Computed values

Compound & Symmetry & System & Functional & Remark & Result \\
\hline
ZnS & F-43m & (111)[11-2] shear loading, all other σij = 0 & RPBE & - & true shear stress (at 21% shear strain) 3.62 GPa; true shear stress (at 24.5% shear strain) 3.96 GPa; true shear stress (at 28% shear strain) 4.27 GPa; true shear stress (at 31.5% shear strain) 4.53 GPa; true shear stress (at 35% shear strain) 4.78 GPa; true shear stress (at 38.5% shear strain) 5.01 GPa \\
Mo3Al & Pm-3n & Cr3Si prototype, fully relaxed shear in the (001)[010] slip system & DFT (PBEsol) & - & true shear stress (at 21% shear strain) 20.0 GPa; true shear stress (at 24.5% shear strain) 21.9 GPa; true shear stress (at 28% shear strain) 23.2 GPa; true shear stress (at 31.5% shear strain) 23.8 GPa; true shear stress (at 35% shear strain) 23.6 GPa; true shear stress (at 38.5% shear strain) 23.0 GPa \\
CaO & Fm-3m & in shear on (111) along [11-2], other stresses relaxed & RPBE & - & true shear stress (at 1.4% shear strain) 0.91 GPa; true shear stress (at 3.5% shear strain) 2.29 GPa; true shear stress (at 7% shear strain) 4.61 GPa; true shear stress (at 10.5% shear strain) 6.85 GPa; true shear stress (at 14% shear strain) 8.93 GPa; true shear stress (at 17.5% shear strain) 10.8 GPa \\
AlAs & F-43m & in shear on (111) along [-1-12], other stresses relaxed & RPBE & past the first instability in r2SCAN & true shear stress (at 29.9% shear strain) 10.1 GPa; true shear stress (at 31.5% shear strain) 10.0 GPa; true shear stress (at 33.2% shear strain) 9.78 GPa; true shear stress (at 35% shear strain) 9.21 GPa \\